rev-vdW-DF2 run on Cl loss from AlCl3* to give AlCl2* and Cl* on the Al-terminated (110) facet of Al3Ti already carrying 15.0 F adatoms per nm², 1.4 nm² cell (remark: this method missed its lab check on clean surfaces' barriers; the saddle has no imaginary mode on a rigid slab; the surface itself rearranges; counts from the reactant's rearranged layer; may include a further rebuilding of the surface; any barrier to entering the layer is left out) finished: apparent activation energy relative to the gas-phase reactant = -0.48 eV
optB88-vdW//rev-vdW-DF2 run on Cl* on Al-terminated NiAl(100) (* = surface-bound atom) (remark: the same calculation in rev-vdW-DF2 missed its lab check on binding energies) finished: harmonic Gibbs free energy of adsorption at 10 Pa and 200 °C = -3.33 eV, harmonic Gibbs free energy of adsorption at 10 Pa and 300 °C = -3.12 eV, harmonic Gibbs free energy of adsorption at 10 Pa and 400 °C = -2.92 eV
GGA-PBEsol run on La,H-codoped polar orthorhombic Hf0.5Zr0.5O2 (Pca2₁) with La on 6.25% of cation sites and H on 3.12% of anion sites, stress-free, one quasi-random Hf15Zr15La2O62H2 cell, single domain, axis 1 the long one and 3 along the polarization as counted from fluorite (remark: not checked against measurements) finished: elastic constant C11 = 348 GPa, elastic constant C22 = 361 GPa, elastic constant C33 = 352 GPa, elastic constant C23 = 125 GPa, elastic constant C13 = 110 GPa, elastic constant C12 = 141 GPa
RPBE//rev-vdW-DF2 run on Rh(acac)(CO)2 adsorbed on Rh(211) precovered with 7.3 CO per nm², 1.78 nm² cell, acac: acetylacetonate (remark: the same calculation in rev-vdW-DF2 missed its lab check on clean surfaces) finished: adsorption energy E_ads (negative = bound) = 1.51 eV
r²SCAN+rVV10 run on amorphous SiO2 with 1.4 free OH per nm², etch step (*O)2SiF2 + HF(g) → (*O)SiF3 + *OH (HF breaking the Si-O back bond, with a neighbouring group of the surface as the proton's relay; once the site has reacted with 1 HF), at the Si that starts bonded to F at 1.58, F at 1.58, O at 1.59 and O at 1.60 Å, whose 1.60 Å bond breaks, 1.45 nm² cell (remark: not checked against measurements; one patch of a glass that a learned potential made; one site of one small amorphous model; other bonds change too; the surface is metastable, as it has a lower form) finished: reaction energy from separated reactants to product = -0.07 eV
r²SCAN run on amorphous 1:3:6 indium-gallium-zinc oxide, O atom (bonded to 1 Ga and 3 Zn; 3.29 Å from the defect) at interstitial H (charge -1; as a hydroxyl; nearest metals Zn at 2.5 Å, Ga at 2.5 Å, Zn at 2.5 Å, Ga at 2.7 Å and Zn at 3.0 Å) (remark: not checked against measurements; a learned potential made the glass; metals trap two of the electrons, and in HSE06 such forms are almost never as stable as charge +1; includes a lasting rearrangement of the glass; without the cell's charged background, about 0.2 eV higher per unit of positive charge; with the core hole its sign may differ) finished: initial-state ΔBE(O 1s) vs. the O mean in the defect-free film = -0.20 eV, O 1s BE shift (initial state only, same atom, defective minus pristine) = -0.05 eV
DD-PBE0 on HSE06 geometries run on 4H-carborundum, Si_C–Ti_Si pair, 4H polytype, charge -1, spin 1/2, on the quasi-cubic site of C and the quasi-cubic site of Si, about Cs symmetry, nucleus: Ti with 4 C at 1.98 to 2.36 Å and 3 Si at 2.35 to 2.64 Å, part of the defect and with the most spin (remark: transition-metal guests' couplings missed their lab check; much of the isotropic part may be the PAW potential's error; the orbital term is left out, and may be large) finished: A_iso(⁴⁷Ti) = 18.4 MHz
GGA-PBEsol run on Sn-alloyed RP Sr5Ti4O13 (1 Ti → Sn per 2 f.u.), stress-free, space group P1, the ideal Ruddlesden-Popper cell's axes a ≤ b, single domain at 0 K and fixed strain (remark: the same calculation in r2SCAN+rVV10 missed its lab check; functionals disagree on whether it's polar; the cell is polar, so this may be a frozen ferroelectric's response) finished: large-signal permittivity along b over ±1 MV/cm = 143, P_ind along b (E = 1 MV/cm, stiffer sense) = 11.06 μC cm⁻², stored energy density at 1 MV/cm along the b axis for the stiffer field polarity = 4.37 J/cm³, b-axis polarization induced by a 1 MV/cm field of the softer polarity = 14.17 μC cm⁻², stored energy density U under an electric field of 1 MV/cm in the more polarizable sense along b = 4.40 J/cm³
r²SCAN+rVV10 with HSE06 band edges run on Bi3SbTe6 (R-3m), Pd_i defect, an ordered alloy (remark: a lower state may be missing; a further charge may be stable; this method missed its lab check) finished: only stable charge state = 0.00 e
DD-RSH-CAM run on GaAl3P4 (P-43m), interstitial Cl, an ordered alloy (remark: a lower state may be missing; this method missed its lab check) finished: most positive stable charge = 1 e, minimum stable charge state = -1 e
rev-vdW-DF2 run on gaseous Hf2(NMe2)8 in the saturated vapor over solid Hf2(NMe2)8, molecular crystal, space group C2/c, 2 formula units per primitive cell (remark: this method missed its lab check on differences between like compounds; melting and decomposition are ignored; this method overstates metal-organics' vapor pressures, on average over tenfold; a very soft mode may overstate the entropy and pressure; this functional's sublimation energies depend on the pseudopotentials) finished: mole fraction at T(P_vap = 1 Torr) = 6e-12
HSE06 on r²SCAN geometries run on indium gallium oxide (amorphous, 2 In per 1 Ga), In atom (bonded to 5 O; 3.99 Å from the defect) at interstitial H (charge +1; as a hydroxyl; nearest metals In at 2.3 Å, Ga at 2.4 Å, Ga at 2.7 Å, In at 3.0 Å and In at 3.2 Å) (remark: such values missed their lab check, which had only other elements; a learned potential made the glass) finished: nuclear quadrupole interaction constant C_Q(¹¹⁵In) = -289 MHz
r²SCAN+rVV10 run on sphalerite-structure AlN:(Mg,V) with 8.33 at.% Mg and 4.17 at.% V relative to all cations, stress-free, one quasi-random Al42Mg4V2N48 cell (remark: not checked against measurements) finished: unit-cell dimension a = 4.397 angstrom
r²SCAN+rVV10 run on a-Sc2O3, one Ar atom, at one cell's bottleneck, in a ring of 4 Sc and 4 O atoms, centred 1.71 Å from the nearest atom of the undisturbed glass, closest contact Ar to O 2.35 Å (remark: a learned potential made the glass; bonds of the glass change; a lower path may be missing) finished: distance covered in the barrier-crossing hop = 3.5 angstrom, largest shift in position of a glass atom from before to after the hop = 0.9 angstrom, E_m of that single hop from its higher-energy site (coarser settings) = 1.98 eV, barrier height of that single hop above the lower of its two minima, at coarser numerical settings = 2.38 eV
rev-vdW-DF2 run on Si(111) slab with H atoms on the remaining surface sites, band of the rock of SiH3 bonded to Si (2 modes per cell) at the reacting site after the step Si2H6(g) → Si2H5* + H* (at two neighbouring top atoms (bare Si and bare Si)), 1.2 nm² cell (remark: the product may have lower forms) finished: intensity-weighted average harmonic wavenumber = 494 1/cm
harmonic transition-state theory on rev-vdW-DF2 run on reaction SiH3N(CH3)2* → N(CH3)2* + SiH3* on Ru/Si-terminated CsCl-type RuSi(110) precovered with 7.2 Cl per nm², 0.97 nm² cell (remark: this method missed its lab check on clean surfaces' barriers; the barrier may be too high, as the path starts above the reactants' lowest state; the layer rearranges into a higher form than its reference, and a lower one may exist; only an estimate, as no saddle converged; may be too fast, as any rise to the separated fragments isn't counted) finished: log10(reaction probability per collision from the gas) at 300 °C, site blocking by the layer ignored = -21.3
rev-vdW-DF2 run on bare Ir(111), ordered monolayer of the alkyne C6H10 (R-C≡CH → RCC* + ½ H2, R = butyl), 3.93 molecules per nm², 1 per cell (remark: not checked against measurements; a thicker slab probably binds a little more strongly) finished: monolayer formation energy per molecule from the uncoated substrate and the vapor (negative values favorable) = -1.94 eV, energy change per unit area on reaction of the gas with the uncoated surface (negative if energy is released) = -7.6 eV/nm²
r²SCAN on HSE06 geometries run on GaN (gallium mononitride), Fe_Ga–Ge_Ga pair, charge +1, spin 5/2, about Cs symmetry, nucleus: Ga with 4 N at 1.94 to 1.95 Å, 3.18 Å from the atom with the most spin, mean of 2 alike finished: Voronoi spin population of the atom = 0.010 electrons
PBEsol on HSE06 geometries run on sapphire (aluminum(III) oxide), Mg_Al–Zn_Al pair, charge 0, spin 1, about C1 symmetry, nucleus: Al with 6 O at 1.83 to 2.01 Å, 1.84 Å from the atom with the most spin (remark: the isotropic part lacks core polarization) finished: ²⁷Al isotropic hyperfine coupling constant = -8.87 MHz, axial part b of the aluminum-27 hyperfine interaction (A∥ = A_iso + 2b) = 0.50 MHz
RPBE on rescaled PBEsol geometries run on Ni (Fm-3m) (remark: not checked against measurements) finished: bulk ballistic conductance per unit area along [111] at room temperature = 1.66 ×10¹⁵ S/m²
optB88-vdW//rev-vdW-DF2 run on SiCH3 on Si-terminated Mo5Si3(110) (remark: the same calculation in rev-vdW-DF2 missed its lab check) finished: formation energy relative to CH4(g), SiH4(g) and H2(g) = -0.37 eV
HSE run on Si on Hf's site near the interface of HfO2/SiO2 on Si(001), 1.9 Å into the amorphous HfO2 from interface 3, the second interface of SiO2 with HfO2, at a site bonded to 6 O, Fermi level at the VBM of Si, against Si and hcp Hf (remark: one site in one model; a hybrid's energy for a metal is a doubtful reference; not checked against measurements) finished: formation energy of the defect with charge q = 0 = 2.74 eV
one-shot HSE06 on r²SCAN+rVV10 orbitals and geometries run on unsupported 6-cation-layer Hf0.5Zr0.5O2 (100) slab cleaved from the centrosymmetric orthorhombic Pbcn phase, indexed on a 4.9 × 5.7 × 5.2 Å cell, Hf and Zr in alternate planes, with 1 × (O replaced by 2 F) on each face per 30 Å² cell (remark: not checked against measurements; the k-mesh can miss a band edge) finished: χ (bulk CBM, two-surface average) = 3.04 eV
r²SCAN ΔSCF on r²SCAN+rVV10 geometries run on bare Ta(110), Cl atom (in Cl3Ta; bonded to Ta, and to 3 Ta of the surface; one of 2 alike) of reacted TaCl5 (split into Cl3Ta (on Ta) and 2 × Cl (on Ta)), coverage 0.81 per nm² (remark: its lab check passed, but had no case like this; other products may be lower) finished: E_B(Cl 2p3/2) (E_F = 0, calibrated to one experimental line) = 200.21 eV